Cs3 Sb1 Se4 in Pnma by r2SCAN with spin–orbit coupling -> r2SCAN gap with SOC 1.94 eV